First-principles data

With r2SCAN+rVV10, we obtain for Cmc21 K2Se3(010) on P-43m Cu3TaS4(100) a work of interfacial separation of 0.59 J/m^2 and an interfacial dipole shift of -2.06 eV.
Calculations on hexagonal C6O3N6 [P63/m] with r2SCAN+rVV10 yield an rms vibrational amplitude of carbon in the c direction at 298 K of 0.158 Å, a u_rms,⊥c(C, 298 K) of 0.160 Å, an rms vibrational amplitude of oxygen in the c direction at 298 K of 0.182 Å, a u_rms,⊥c(O, 298 K) of 0.173 Å, an rms vibrational amplitude of nitrogen in the c direction at 298 K of 0.196 Å and a u_rms,⊥c(N, 298 K) of 0.182 Å.
Calculations on manganese substituting for cadmium (Mn_Cd) in trigonal ordered Hg0.5Cd0.5Te [P3m1] (Δμ at the growth limit of lowest defect ΔHf) with r2SCAN+rVV10 with HSE06 band edges yield a midgap formation energy of 0.08 eV.
With r2SCAN+SOC, we obtain for monoclinic FeCoSi2 [Cm] a magnetic anisotropy energy density of 0.0028 MJ/m³ and a magnetocrystalline anisotropy (MCA) of 0.0004 meV per magnetic atom.
With r2SCAN+SOC, we obtain for electrons in the conduction band of monoclinic B2S3 [P21/c] a thermopower at 600 K for a doping level of 1e+18 cm⁻³ of -591 μV/K, a thermopower at 600 K for a doping level of 1e+19 cm⁻³ of -394 μV/K, a thermopower at 600 K for a doping level of 1e+20 cm⁻³ of -200 μV/K and a thermopower at 600 K for a doping level of 1e+21 cm⁻³ of -45 μV/K.
Calculations on monoclinic La8RuRhPt2 [P2/m] with r2SCAN yield a main component Vzz of the EFG tensor at Pt of -34.1 ×10²¹ V/m² and a platinum electric field gradient (EFG) asymmetry parameter of 0.65.
With HSE06, we obtain for interstitial Co in amorphous HfO2 (mean over sites) (remark: this method failed its lab check; a learned potential made the glass; the carrier often lies away from the defect) a trap level Et − Ev (4+/3+) of 0.98 eV, a trap depth Ec − Et (4+/3+) of 4.68 eV, a trap level Et − Ev (4+/2+) of 1.04 eV and a trap depth Ec − Et (4+/2+) of 4.62 eV.
With r2SCAN+U+rVV10 shifted to the HSE06 gap, we obtain for tetragonal Cs2CuFeBr6 [I4/mmm] a RI at 589 nm of 1.79.